clean InAs (110), reaction Bi (adatom) + As (top layer) → Bi (top layer) + As (adatom) (incorporation of an adatom), 1.57 nm² supercell
functional: r2SCAN+rVV10
remark: not checked against measurements
E_inc (negative = favorable): 0.51 eV

clean Si(001)-2×1, with its top layer of As, reaction S (adatom) + As (top layer) → S (top layer) + As (adatom) (incorporation of an adatom), 2.36 nm² cell
functional: rev-vdW-DF2//r2SCAN+rVV10
remark: not checked against measurements; includes a rearrangement of the surface
E_inc (negative = favorable): 0.50 eV

clean arsenic-terminated silicon (001) surface, 2×1, reaction Bi (adatom) + As (top layer) → Bi (top layer) + As (adatom) (incorporation of an adatom), 2.36 nm² supercell
functional: RPBE//r2SCAN+rVV10
remark: not checked against measurements
E_inc (negative = favorable): 0.57 eV